## PtSiCSn [P3m1], +0.75% biaxial strain in the (0001) plane
rev-vdW-DF2 results
electronic density of states near the Fermi level (within about 0.2 eV): 0.312 states/eV per atom
energy relative to the unstrained structure: 0.970 meV per atom
avg. in-plane stress (+ = tension): 1.282 GPa

## HgSnN2 [R3m], -1.2% axial strain in the [11-20] direction
revPBE results
electronic density of states near the Fermi level (within about 0.2 eV): 0.243 states/eV per atom
Fermi velocity averaged over the Fermi surface: 1.894 10⁵ m/s
energy relative to the unstrained structure: 0.452 meV per atom
uniaxial stress (tension positive): -0.735 GPa

## CuIn [P4/mmm], initial space group Cmmm
PBE+D2 results
electronic density of states near the Fermi level (within about 0.2 eV): 0.364 states/eV per atom

## CrTaS4 [P-6m2], (0001)-plane biaxial strain: +3%
DFT-LDA results
electronic density of states near the Fermi level (within about 0.2 eV): 0.542 states/eV per atom

## BaSrRu2O6 [Amm2]
vdW-DF-cx results
electronic density of states near the Fermi level (within about 0.2 eV): 0.663 states/eV per atom

## La2RuAlO6 [R-3], -1% axial strain in the [0001] direction
LDA (VWN) results
electronic density of states near the Fermi level (within about 0.2 eV): 0.475 states/eV per atom
spin polarisation of the electronic states near the Fermi level: -75.59 %
maximum spin magnetic moment on a single atom: 0.596 μB

## HfTaSn2S8, sheet, -1.5% biaxial strain in its plane
GGA-PBEsol results
electronic density of states near the Fermi level (within about 0.2 eV): 0.130 states/eV per atom
energy relative to the unstrained structure: 5.047 meV per atom
avg. in-plane σ2D (tension > 0): -1.421 N/m

## Ga2SbF [P-6m2]
DFT-LDA results
electronic density of states near the Fermi level (within about 0.2 eV): 0.210 states/eV per atom

## NiAl (nickel monoaluminide) [P63/mmc]
GGA-PBE results
electronic density of states near the Fermi level (within about 0.2 eV): 0.337 states/eV per atom

## SnMoS4 [P3m1]
r2SCAN+rVV10 results
electronic density of states near the Fermi level (within about 0.2 eV): 0.230 states/eV per atom

## NiCuAl2 [P4/mmm], (001)-plane biaxial strain: +1%
GGA-PBE results
electronic density of states near the Fermi level (within about 0.2 eV): 0.252 states/eV per atom
energy relative to the unstrained structure: 1.213 meV per atom
avg. in-plane stress (+ = tension): 1.375 GPa

## AuInSn2 [P-3m1]
GGA-PBEsol results
electronic density of states near the Fermi level (within about 0.2 eV): 0.355 states/eV per atom
Fermi velocity averaged over the Fermi surface: 9.282 10⁵ m/s

## cubic perovskite CaMoO3, same cell size and shape as SrMoO3
WC results
electronic density of states near the Fermi level (within about 0.2 eV): 0.362 states/eV per atom

## Sc3MoN [Pm-3m]
GGA-PBEsol results
electronic density of states near the Fermi level (within about 0.2 eV): 1.030 states/eV per atom
modulus of rigidity (Hill average): 59.32 GPa
modulus of elasticity (Hill average): 154.2 GPa
elastic stiffness constant C11: 210.7 GPa
elastic stiffness constant C12: 87.43 GPa
elastic stiffness constant C44: 57.82 GPa

## Au3In3N2Sb2 [P4mm]
RPBE results
electronic density of states near the Fermi level (within about 0.2 eV): 0.462 states/eV per atom

## TiSiTe, sheet, on the lattice of ZrSiTe
GGA-PBEsol results
electronic density of states near the Fermi level (within about 0.2 eV): 0.407 states/eV per atom

## TaCr4CN4 [P3m1]
GGA-PBE results
electronic density of states near the Fermi level (within about 0.2 eV): 0.591 states/eV per atom

## MnFeNi6 [P4/mmm], +1.2% uniaxial strain along [001]
GGA-PBE results
electronic density of states near the Fermi level (within about 0.2 eV): 0.729 states/eV per atom
spin polarisation of the electronic states near the Fermi level: -42.67 %
maximum spin magnetic moment on a single atom: 3.343 μB
energy relative to the unstrained structure: 0.821 meV per atom
uniaxial stress (tension positive): 1.977 GPa

## NbWCo6 [P-6m2], ferromagnetic (0001) sheets with alternating magnetization
GGA-PBEsol results
electronic density of states near the Fermi level (within about 0.2 eV): 1.018 states/eV per atom
maximum spin magnetic moment on a single atom: 0.000 μB

## SnNbS2Se2 [P3m1], at p = 2 GPa
r2SCAN+rVV10 results
electronic density of states near the Fermi level (within about 0.2 eV): 0.499 states/eV per atom

## Sc2CuS3Se [P-6m2], +0.75% uniaxial strain along [11-20]
DFT-LDA results
electronic density of states near the Fermi level (within about 0.2 eV): 0.344 states/eV per atom
spin polarisation of the electronic states near the Fermi level: -36.63 %
maximum spin magnetic moment on a single atom: 0.251 μB
uniaxial stress (tension positive): 0.701 GPa

## NbS2, sheet
LDA (VWN) results
electronic density of states near the Fermi level (within about 0.2 eV): 0.883 states/eV per atom

## Au2AlSn [P-6m2]
DFT-LDA results
electronic density of states near the Fermi level (within about 0.2 eV): 0.273 states/eV per atom
Fermi velocity averaged over the Fermi surface: 11.20 10⁵ m/s

## GaAsS2Se2 [P2/m]
PBE+D3(BJ) results
electronic density of states near the Fermi level (within about 0.2 eV): 0.526 states/eV per atom